Sc5Pd4Si6 in Immm, r2SCAN structure, axes a < b < c / HSE06 + Boltzmann transport with a constant mean free path (remark: the same calculation in r2SCAN missed its lab check; so anisotropic that a polycrystal's value can lie far from the mean) / apparent carrier density 1/(e·abs(⟨R$_H$⟩)) at 295 K 1.25 ×10²² cm⁻³ / Hall mobility at 295 K normalized to a 1 nm mean free path 1.30 cm2/V·s
NbNi3 in Pmmn, r2SCAN structure, axes a < c < b / r2SCAN + Boltzmann transport with a constant mean free path (remark: this method missed its lab check; so anisotropic that a polycrystal's value can lie far from the mean) / apparent carrier density 1/(e·abs(⟨R$_H$⟩)) at 295 K 3.36 ×10²² cm⁻³ / Hall mobility at 295 K normalized to a 1 nm mean free path 1.39 cm2/V·s
arsenopyrite-type cobalt diantimonide, r2SCAN structure, axes b < a < c / r2SCAN + Boltzmann transport with a constant mean free path (remark: this method missed its lab check) / apparent carrier density 1/(e·abs(⟨R$_H$⟩)) at 295 K 0.126 ×10²² cm⁻³ / Hall mobility at 295 K normalized to a 1 nm mean free path 3.55 cm2/V·s
titanium diphosphide in Pnma, no. 62, r2SCAN structure, axes b < a < c / PBEsol + Boltzmann transport with a constant mean free path (remark: the same calculation in r2SCAN missed its lab check; so anisotropic that a polycrystal's value can lie far from the mean) / apparent carrier density 1/(e·abs(⟨R$_H$⟩)) at 295 K 0.557 ×10²² cm⁻³ / Hall mobility at 295 K normalized to a 1 nm mean free path 3.11 cm2/V·s